{"formula": "Ta2W6NbMo", "sg": "Amm2, orthorhombic", "xc": "WC", "remark": "doubtful: it includes the strain energy of another functional's geometry", "mixing energy relative to TaW3Mo and TaW3Nb in the Fmm2 structure [meV atom⁻¹]": -16.31}